O<sub>2</sub>_ads → 2 O_ads on Ru(0001) (preadsorbed Cp, 1.3 nm⁻²), 1.59 nm² cell
functional: harmonic transition-state theory on rev-vdW-DF2
remark: this method missed its lab check on clean surfaces' barriers
log10 k<sub>b</sub> (s⁻¹ per site, unit coverages) at 300 °C: -18.6

CaF<sub>2</sub> (space group Fm-3m, #225), vacant fluorine site (VF), charge -1, atom: F with 4 Ca at 2.30 to 2.39 Å, 2.8 Å from the defect
functional: HSE06 ΔSCF on r2SCAN geometries
remark: such values missed their lab check, which had only other elements
ΔBE(F 1s) vs. defect-free bulk: -1.06 eV

non-crystalline SiO<sub>2</sub> with 4.1 surface OH groups per square nanometer, dicarbonyl(methylcyclopentadienyl)(nitrosyl)molybdenum adsorbed, 1.45 nm² cell
functional: HSE06-D3(BJ)//r2SCAN+rVV10
remark: not checked against measurements; one patch of a glass that a learned potential made; the slab has a lower form
molecular ΔE<sub>ads</sub> (negative for binding): -1.32 eV

amorphous MoO3 with 4.1 OH per nm² (a model of molybdenum's native oxide), reaction O-H* + MoCl5 → O-MoCl4* + HCl at a full inhibitor layer of 3-hexyne (bound by hexyne + H* → C6H11*; 2.7 per nm²), less one molecule per cell,, 1.46 nm² cell, gas at 10 Pa
functional: transition-state theory on r2SCAN+rVV10
remark: not checked against measurements; from a constrained structure, not a true saddle; one patch of a glass that a learned potential made; the constraint may raise the top; the products lie above the transition state; with estimated vibrations
Arrhenius parameter E<sub>a</sub> for the rate constant from the adsorbed state at 400 °C: 0.51 eV
log10(A / s⁻¹) for the reaction from the adsorbed state at 400 °C: 14.7
log10 of the surface reaction rate constant relative to the adsorbed state, k in s⁻¹, T = 400 °C: 10.9
log10 γ (γ = reaction probability per collision) at 400 °C: -1.7

gaseous TaH5
functional: PBE0-D3(BJ)
closest Ta-H separation between the central atom and its ligands: 1.743 Å
longest Ta-H bond length, centre to ligand: 1.780 Å
intrinsic atomic orbital partial charge on the central tantalum: 1.16 e
QTAIM charge on the central Ta: 2.18 e

clean GaN (11-20), reaction H2O(g) → OH* + H* (dissociative adsorption; OH goes to the Ga atom and H to the N atom) at two bonded surface atoms (bare Ga and bare N), 1.14 nm² cell
functional: transition-state theory on HSE06-D3(BJ)//r2SCAN+rVV10
remark: r2SCAN+rVV10 missed its lab check on barriers
log10(rate/s⁻¹) per free site from the gas at 1 Torr, 700 °C: 4.4
log10(rate/s⁻¹) per free site from the gas at 1 Torr, 900 °C: 4.1
log10(rate/s⁻¹) per free site from the gas at 1 Torr, 1100 °C: 3.9
log10 of the surface reaction rate constant in s⁻¹, starting from the adsorbed state, at 700 °C: 8.2
log10 of the surface reaction rate constant in s⁻¹, starting from the adsorbed state, at 900 °C: 9.1
log10 of the surface reaction rate constant in s⁻¹, starting from the adsorbed state, at 1100 °C: 9.8

amorphous 1:3:2 indium-gallium-zinc oxide, Zn atom (bonded to 4 O; 2.92 Å from the defect) at interstitial H (charge -1; as H on metal; nearest metals In at 1.8 Å, Ga at 2.7 Å, Ga at 2.7 Å, Zn at 2.8 Å and Zn at 2.9 Å)
functional: DFT (r2SCAN)
remark: such values missed their lab check; a learned potential made the glass; usually not the lowest form at this charge
nuclear quadrupole coupling constant C_Q of ⁶⁷Zn: 20.2 MHz
electric field gradient asymmetry parameter: 0.22

gas-phase reaction BCl2(acac) → BCl2 + acac, acac: acetylacetonato
functional: ωB97M(2)//PBE0-D3(BJ)
remark: not checked against measurements
ΔH<sub>diss</sub>(298 K) of the bond: 566.2 kJ/mol

polar orthorhombic (Pca21) Hf0.5Zr0.5O2, stress-free, one quasi-random Hf16Zr16O64 cell, uniform polarization reversal through the tetragonal structure
functional: r2SCAN+rVV10
remark: not checked against measurements
energy barrier to polarisation reversal, ΔE<sub>b</sub>: 62.2 meV per formula unit
half of the polarisation reversal 2P_s along the c-axis: 53.8 μC/cm2

*MoO<sub>2</sub>(C<sub>2</sub>H<sub>5</sub>)F → *MoO<sub>2</sub>(C<sub>2</sub>H<sub>4</sub>)F + *H over Mo(110)
functional: rev-vdW-DF2
C–H distance in the transition state, breaking bond: 1.53 Å
imaginary frequency of the transition state (magnitude, rigid slab): 897 cm^-1
transition-state net Bader charge of the adsorbate: -2.39 e
ZPE(TS) − ZPE(reactant state): -0.16 eV

restructured amorphous Si<sub>3</sub>N<sub>4</sub> with fluorine and NH, one impact of a neutral 50 eV Ar atom, incident along the normal, on a line that passes 1.77 Å from H 0.7 Å above the top and 1.30 Å from N at the top, slab at 0 K, at the moment of the greatest force on the projectile
functional: PBEsol on r2SCAN geometries
remark: not checked against measurements; one trajectory, not a mean; a learned potential made the glass
potential energy relative to the slab at rest and the projectile at infinity: 21.07 eV

slab model of the monoclinic ZrO<sub>2</sub> (-111) surface (P21/c, free-standing, 8 cation layers), bare
functional: r2SCAN+rVV10
remark: not checked against measurements
CN_eff (cation layer 1 from the surface, two-face average): 5.8
CN_eff (cation layer 2 from the surface, two-face average): 6.8
CN_eff (cation layer 3 from the surface, two-face average): 6.7
CN_eff (cation layer 4 from the surface, two-face average): 6.7

free-standing (111) slab of polar orthorhombic (Pca21) Hf<sub>0.5</sub>Zr<sub>0.5</sub>O<sub>2</sub> with 2 cation layers, polar axis c, Hf and Zr in alternate planes, 1×2 cell, with 1 × (O²⁻ added on the positive face and O²⁻ taken off on the negative face) per 91 Å² cell
functional: r2SCAN+rVV10
remark: not checked against measurements; it may have no barrier to the lower form; only metastable
longitudinal surface stress along the 7.14 Å edge of the surface cell (negative if compressive): 4.14 N/m
tension-positive surface stress at right angles to the cell's 7.14 Å side: 1.91 N/m
absolute shear surface stress along the 7.14 Å lattice vector: 0.95 N/m

gas-phase dissociative ionization e⁻ + RhCp(CO)(NMe3) → RhCp(CO) + NMe3⁺ + 2 e⁻
functional: ωB97M-V//ωB97X-D3(BJ)
remark: not checked against measurements; a ground state's spin is unsure
thermochemical onset at 0 K: 9.15 eV

gaseous SeF5, name: selenium pentafluoride
functional: ωB97M-V//ωB97X-D3(BJ)
E(cation, optimized) − E(cation, neutral geometry): -1.51 eV
energy of the relaxed anion relative to the anion at the neutral geometry: -1.10 eV

Ta<sub>2</sub>N (space group P-3m1, #164), randomly located nitrogen vacancy defects (V_N), 3.0 per 100 lattice sites, or 9% of the N sites
functional: DFT (PBEsol)
minimum interatomic distance r<sub>min</sub> for N-N pairs: 3.01 Å
smallest separation between any nitrogen atom and its nearest tantalum neighbour: 2.12 Å
minimum interatomic distance r<sub>min</sub> for Ta-Ta pairs: 2.80 Å

monoclinic (P21/c) HfO<sub>2</sub> where La occupies 12.5% of the cation sites and F occupies 6.25% of the anion sites, stress-free, one quasi-random Hf28La4O60F4 cell
functional: r2SCAN+rVV10
effective coordination number (ECN) of F: 2.6
average bond length of F: 2.251 Å

gas-phase reaction La(tBu)Cl2 → LaCl2 + tBu
functional: CCSD(T)//PBE0-D3(BJ)
remark: not checked against measurements
ΔH<sub>diss</sub>(298 K) of the bond: 249.8 kJ/mol

CaF2-type PtAl<sub>2</sub>(110) with a single adsorbed N atom per supercell, 148 Å² surface cell
functional: DFT (r2SCAN)
remark: not checked against measurements
k∥-conserving fraction of electron reflection: 0.65
proportion of electrons scattered into another band on reflection: 0.32

clean Si(001)-2×1 with a single Ge atom immediately beneath the site, reaction SiH2Cl2(g) → SiHCl2* + H* (dissociative adsorption) at the two atoms of one dimer (bare Si and bare Si), 2.36 nm² cell
functional: transition-state theory on r2SCAN+rVV10
remark: this method missed its lab check on barriers
log10(rate/s⁻¹) per free site from the gas at 1 Torr, 400 °C: 2.7
log10(rate/s⁻¹) per free site from the gas at 1 Torr, 600 °C: 2.4
log10(rate/s⁻¹) per free site from the gas at 1 Torr, 800 °C: 2.3
log10(rate/s⁻¹) per free site from the gas at 1 Torr, 1000 °C: 2.2
log10 of the surface reaction rate constant in s⁻¹, starting from the adsorbed state, at 400 °C: 10.4
log10 of the surface reaction rate constant in s⁻¹, starting from the adsorbed state, at 600 °C: 10.7

P2 on the mixed aluminum/nickel-terminated NiAl (110) surface
functional: rev-vdW-DF2
remark: some starts fell apart, so it may be short-lived
Bader charge on the adsorbate (net): -1.40 e
adsorption-induced work function change at a coverage of one adsorbate per 0.94 nm²: 0.09 eV
maximum harmonic vibrational wavenumber of the adsorbate: 387 cm^-1

the gas-phase dissociation GaHCl2 → GaHCl + Cl
functional: PBE0-D3(BJ)//ωB97X-D3(BJ)
remark: not checked against measurements
bond cleavage energy at 0 K: 4.27 eV

wurtzite-type GaN with yttrium substituted on 16.7% of the cation sites, (0001) film at -3% biaxial strain, one quasi-random Ga40Y8N48 cell
functional: DFT (r2SCAN)
remark: not checked against measurements
basal-plane static dielectric constant at fixed strain: 10.23
clamped static relative permittivity along the c axis: 11.82

aqueous cleavage of the Ge-Ge bond of GeH2(GeH3)-GeH3 (a cluster model of germanium) by acid hydrolysis with H3O⁺, 3 further explicit waters, etchant at 1 mol/L, direct path with no adduct
functional: B3LYP-D4/C-PCM
remark: this method missed its lab check; ωB97M-V's barriers for Ge and SiGe are far above those from measured etch rates
increase in Gibbs energy at 25 °C across the pair of points setting the barrier in ωB97M-V: 196.9 kJ/mol